According to r2SCAN, GaAlAsSb (P3m1) has a conduction-band effective mass of 0.13 mₑ.
According to vdW-DF-cx, ZnSiN$_{2}$ (P3m1) has a conduction-band effective mass of 0.23 mₑ.
According to PBEsol, Y$_{2}$SiGeO$_{7}$ (Cm) (under uniaxial strain of -3% in the [010] direction) has a conduction-band effective mass of 0.48 mₑ.
At the PBE level, LiBiO3 (C2/m) shows a conduction-band effective mass of 0.38 mₑ.